Simulation summary

According to DFT-PBEsol, AuGdGe [P63/mmc] has a volume per atom of 21.0 A^3/atom.

According to WC, NiCu4Pt2Rh [I4/mmm] (-1% biaxial strain parallel to (001)) has a near-Fermi-level density of states (DOS, window half-width ≈ 0.2 eV) of 1.403 states/eV per atom.

According to DFT-HSE06, Cd2PbSSe2 [Cm] has a density of 5.572 g/cc, a mean nearest-neighbour (NN) spacing of 2.639 Å, a cell parameter a of 14.74 Å, a b-axis lattice constant of 4.318 Å, a lattice parameter c of 6.261 Å and an angle between the a and c axes of the conventional cell of 111.6 degrees.

At the PET-OMat-S (machine-learned potential) level, SnZn6 [R-3m] shows a volume per atom of 17.9 A^3/atom.

According to DFT-r2SCAN, Mg2LuSbO6 [R3] has a ΔE_f of -2.81 eV per atom.

According to AM05, ZrCaTeO6 [P312] has a computed band gap of 2.84 eV.

According to MACE-MPA-0 (machine-learned potential), MgZnHfO4 [Imma] (remark: without LO-TO splitting) has a highest Γ-point phonon frequency of 654 cm⁻¹.

At the MACE-MPA-0 (machine-learned potential) level, Sn2ZnRh4Fe [P4/mmm] (remark: not the ground state) shows a lowest zone-center optical phonon frequency (negative if imaginary) of 99.70 cm⁻¹.